- organosilicate glass (SiCOH) with CH2 as a quarter of its bridges (modelled as Si32C16O48H32), one triplet O2 molecule, at one cell's bottleneck, in a ring of 7 Si and 7 O atoms, centred 2.43 Å from the nearest atom of the undisturbed glass, closest contact O to O 2.67 Å, at the transition state: r2SCAN+rVV10 (remark: the glass is a bond-switching model; the search can miss sites where the gas takes an electron or reacts) net molecular charge (Bader) -0.03 e, spin moment on the molecule normalized to the free-molecule value 0.99, intramolecular bond length 1.224 Å, largest shift in position of a host atom 0.23 Å, E_strain (glass) 0.12 eV
- hydrogenated amorphous SiC with 42 atomic percent hydrogen (simulated as Si40C44H60), one NH3 molecule, at one cell's bottleneck, in a ring of 9 Si and 9 C atoms, centred 1.17 Å from the nearest atom of the undisturbed glass, closest contact H to H 1.51 Å, at the transition state: r2SCAN+rVV10 (remark: the glass is a bond-switching model; a lower path may be missing) net molecular charge (Bader) 0.01 e, maximum bond length in the molecule 1.019 Å, largest shift in position of a host atom 1.20 Å, E_strain (glass) 1.49 eV
- amorphous Si36F8O68 representing fluorosilicate glass (SiOF) with 7 at.% F, one HF molecule, saddle-point configuration at one amorphous cell's Si6O6 ring bottleneck, nearest atom 2.26 Å from the center in the gas-free matrix, minimum penetrant–matrix distance H–O 1.56 Å: r2SCAN+rVV10 (remark: the glass is a bond-switching model) net molecular charge (Bader) -0.06 e, intramolecular bond length 0.954 Å, largest shift in position of a host atom 0.33 Å, E_strain (glass) 0.23 eV
- amorphous SiOC (9 at.% C, no H, modeled as Si42C10O64), one HF molecule, diffusion-path bottleneck for a single cell, surrounding ring of 13 Si, 1 C and 12 O, nearest atom of the undisturbed glass 2.87 Å from the centre, closest gas–glass pair H–O at 2.29 Å, evaluated at the transition state: r2SCAN+rVV10 (remark: the glass is a bond-switching model; for the intact gas, which may also react with the glass; a lower path may be missing) net molecular charge (Bader) -0.01 e, intramolecular bond length 0.935 Å, largest shift in position of a host atom 0.03 Å, E_strain (glass) 0.03 eV
- porous organosilicate glass (SiCOH) with two methyl groups to three Si (modelled as Si27C18O45H54), one HCl molecule, at one cell's lowest site, centred 2.91 Å from the nearest atom of the undisturbed glass, closest contact H to O 1.86 Å, at rest: r2SCAN+rVV10 (remark: the glass is a bond-switching model) net molecular charge (Bader) -0.02 e, intramolecular bond length 1.303 Å, largest shift in position of a host atom 0.23 Å, E_strain (glass) 0.03 eV
- a-SiO2 with a low mass density, one HF molecule, saddle-point configuration at one amorphous cell's Si11O11 ring bottleneck, nearest atom 2.77 Å from the center in the gas-free matrix, minimum penetrant–matrix distance H–O 1.93 Å: r2SCAN+rVV10 (remark: the glass is a bond-switching model; one of the path's saddles is unconfirmed, so the barrier may be too low; a lower path may be missing) net molecular charge (Bader) -0.02 e, intramolecular bond length 0.938 Å, largest shift in position of a host atom 0.04 Å, E_strain (glass) 0.02 eV
- borophosphosilicate glass (BPSG) with 3 B and 2 P atoms per 14 Si atoms (Si28B6P4O75 cell), one HCl molecule, TS structure at the bottleneck window of one cell, a ring made up of 5 Si, 1 B, 1 P and 7 O, centered 2.17 Å from the nearest atom of the guest-free glass, shortest contact r(H···O) = 1.82 Å: r2SCAN+rVV10 (remark: the glass is a bond-switching model; for the intact gas, which may also react with the glass) net molecular charge (Bader) 0.01 e, intramolecular bond length 1.331 Å, largest shift in position of a host atom 0.81 Å, E_strain (glass) 0.80 eV
- non-crystalline HfSiO4, one N2 molecule, at the transition state in the bottleneck of one simulation cell, centered 1.55 Å from the nearest atom of the unperturbed glass, shortest contact N···O 2.42 Å: r2SCAN+rVV10 (remark: a learned potential made the glass; bonds of the glass change; what the saddle joins is unconfirmed; the top is approximate, as no saddle converged) net molecular charge (Bader) -0.04 e, intramolecular bond length 1.114 Å, largest shift in position of a host atom 0.98 Å, E_strain (glass) 1.05 eV
- amorphous sp²-bonded BN, one HF molecule, at one cell's bottleneck, centred 1.84 Å from the nearest atom of the undisturbed glass, closest contact H to N 1.88 Å, at the transition state: r2SCAN+rVV10 (remark: the glass is a bond-switching model; for the intact gas, which may also react with the glass; the gas reacts beyond the saddle) net molecular charge (Bader) -0.06 e, intramolecular bond length 0.968 Å, largest shift in position of a host atom 0.40 Å, E_strain (glass) 0.78 eV
- non-crystalline ZrO2, one H2 molecule, energetically preferred site in one glass model, centered 2.39 Å from the nearest atom of the unperturbed network, closest approach H–O at 2.18 Å, guest at rest: r2SCAN+rVV10 (remark: a learned potential made the glass; for the intact gas, which may also react with the glass) net molecular charge (Bader) -0.01 e, intramolecular bond length 0.756 Å, largest shift in position of a host atom 0.08 Å, E_strain (glass) 0.05 eV
- amorphous SiOCN with 11% H (modelled as Si40O40N18C10H14), one H2O molecule, at one cell's lowest site, centred 1.99 Å from the nearest atom of the undisturbed glass, closest contact H to N 1.83 Å, at rest: r2SCAN+rVV10 (remark: the glass is a bond-switching model; for the intact gas, which may also react with the glass) net molecular charge (Bader) -0.01 e, maximum bond length in the molecule 0.990 Å, largest shift in position of a host atom 0.32 Å, E_strain (glass) 0.08 eV
- hydrogenated amorphous carbon (a-C:H) with 36% H (modelled as C96H54), one triplet O2 molecule, at one cell's lowest site, centred 2.17 Å from the nearest atom of the undisturbed glass, closest contact O to H 2.18 Å, at rest: r2SCAN+rVV10 (remark: the glass is a bond-switching model; the search can miss sites where the gas takes an electron or reacts) net molecular charge (Bader) -0.21 e, spin moment on the molecule normalized to the free-molecule value 0.90, intramolecular bond length 1.245 Å, largest shift in position of a host atom 0.20 Å, E_strain (glass) 0.05 eV